Compound	Symmetry	System	Method	Remark	Electron-phonon resistivity at 300 K [micro-ohm cm]	experiment
tetragonal NiSi₂	I4/mcm	-	DFT-r2SCAN	-	13.8	NiSi2 (Fm-3m): resistivity = 50 μΩ cm (approximate value, silicide formed at 750 C)
tetragonal Ta₂MoSi₂	P4/mbm	-	DFT-r2SCAN	-	42.8	-
SrPd2Sb	R-3m	-	DFT-r2SCAN	-	22.6	-
tetragonal CaRuRhP₂	I-4m2	-	DFT-PBEsol	-	27.6	-
hexagonal Sc₄InAl	P-6m2	-	DFT-r2SCAN	-	73.9	-
orthorhombic V₆AlGe	Amm2	-	DFT-PBEsol	-	79.2	-
hexagonal V₂PdN	P6₃/mmc	-	DFT-PBEsol	-	17.2	-
D022 NbAl₃	I4/mmm	-	DFT-r2SCAN	doubtful	24.0	-
orthorhombic Ti₂VAl₂	Amm2	-	DFT-PBEsol	-	46.9	-
tetragonal SrAlSi	P4/nmm	-	DFT-PBEsol	-	30.3	-
orthorhombic NbCu	Cmcm	-	DFT-PBEsol	-	27.2	-
orthorhombic Ti₂WAl₅	Pmm2	-	DFT-r2SCAN	-	39.8	-
tetragonal Ta₂Ge₃	I4/mmm	-	DFT-PBEsol	-	40.0	-
tetragonal PtLi₂In	P4/mmm	keeping the PtAu₂In lattice	DFT-r2SCAN	-	15.9	-
tetragonal NaLaYAg	P4mm	-	DFT-PBEsol	-	122.0	-
tetragonal Ag₂CuSiS₄	I-4	-	DFT-r2SCAN	doubtful	178.3	-
orthorhombic TaW₃	Immm	-	DFT-r2SCAN	-	4.2	-
orthorhombic Ti₃Sn	Cmcm	-	DFT-r2SCAN	-	89.8	-
monoclinic VW₂N₃	Cm	keeping the TaW₂N₃ lattice	DFT-PBEsol	-	24.2	-
TiAs	P63/mmc	at 5 GPa	DFT-r2SCAN	-	31.8	-
orthorhombic Sr₂AgMg	Amm2	-	DFT-PBEsol	-	20.7	-
tetragonal MgMoRu₂	P4/mmm	-	DFT-PBEsol	-	23.9	-
Mg2Pd3Sn	P-3m1	-	DFT-PBEsol	-	8.6	-
rhombohedral Mo₃N	R-3c	-	DFT-PBEsol	-	36.1	-